First-principles data

Compound & Symmetry & System & Theory & E$_{vac}$ − E$_{VBM}$ [eV] \\
\hline
SrYCoO$_{4}$ & I4mm, #107 & (100) slab, 3.7 Å thick & GGA-PBEsol & 3.19 \\
K$_{2}$AgTaS$_{4}$ & Fddd, #70 & (010) slab, 6.8 Å thick & GGA-PBE & 4.96 \\
auric oxide (Au$_{2}$O$_{3}$) & Fdd2, #43 & (010) slab, 9.6 Å thick & GGA-PBEsol & 6.54 \\
rutile germania & P4$_{2}$/mnm, #136 & (100) slab, 8.9 Å thick & PBE+D3(BJ) & 8.39 \\